DFT results

4H-SiC, carbon-site platinum (Pt_C), 4H structure, k site of the C sublattice, charge-neutral defect | HSE06 (partly with r2SCAN force constants) + T-matrix (remark: not checked against measurements; from a small supercell, whose images affect the defect strongly) | lowest resonant phonon-scattering frequency (sharp or broad, from the scattering phase shifts) 3.2 THz
β-Si3N4 (space group P63/m), Rh on Si's site, charge +1 | HSE06 (partly with r2SCAN force constants) + T-matrix (remark: not checked against measurements; the defect's scattering is probably a little low; a charged defect's resonance can depend on the cell's size; this method makes the pure crystal's conductivity far too high) | lowest resonant phonon-scattering frequency (sharp or broad, from the scattering phase shifts) 3.3 THz
wurtzite AlN (space group P6₃mc), aluminum-site silver (Ag_Al), in the q = -2 charge state | PBEsol (partly with r2SCAN force constants) + T-matrix (remark: not checked against measurements; the defect's scattering is probably a little low; a charged defect's resonance can depend on the cell's size; from a small supercell, whose images affect the defect strongly) | lowest resonant phonon-scattering frequency (sharp or broad, from the scattering phase shifts) 2.4 THz